DFT results

- EuIr2Ti2 (I4/mmm): DFT-PBEsol (remark: without LO-TO splitting) highest phonon wavenumber at q = 0 (without LO–TO splitting) 295 cm^-1
- ILa3O4 (P4/mmm): PET-MAD-S 1.6 (machine-learned potential) minimum optical phonon frequency ω_min at the Γ point (imaginary modes negative) 52.67 cm^-1
- InGa5Se5S (Cm), at 1 GPa: MS-B86bl calculated direct band gap 1.212 eV
- CsI6In2La (R3), +1.6% (0001) biaxial strain: LDA (VWN) calculated direct band gap 2.158 eV